Computed values

r²SCAN predicts that monoclinic ordered CdSe0.25Te0.75 in Cm has a shortest Te–neighbor distance in the first coordination shell of 2.808 Å and a longest Te–neighbour distance in the first coordination sphere of 2.851 Å. r²SCAN predicts that trigonal Zn2NiO3 in P-3m1 has an orientationally averaged effective hole mass (harmonic average) of 1.461 m₀ and a largest on-site spin moment of 1.632 Bohr magnetons. PBEsol0 predicts that AlAs (under biaxial strain of -1.5% in the (001) plane) has a calculated bandgap energy of 2.59 eV. When unstrained AlAs (zincblende, F-43m) is measured, the band gap is 2.15 eV (298 K). optB86b-vdW predicts that monoclinic WPtS4 in P2/m (under an applied pressure of 1 GPa) has a near-Fermi-level density of states (DOS, window half-width ≈ 0.2 eV) of 0.460 states/eV per atom.